First-principles data

compound & symmetry & theory & elastic constant C33 [GPa] & elastic constant C44 [GPa] & Drude plasma energy (mean over directions) [eV] & Drude plasma energy (in the basal plane) [eV] & Drude plasma energy (along c) [eV] & resistivity times mean free path, ρλ (mean over directions) [10⁻¹⁶ Ω m²] \\
\hline
MgPtPd2 & P4/mmm & DFT-PBEsol & 219.5 & 91.03 & 6.122 & 5.831 & 6.668 & 6.776 \\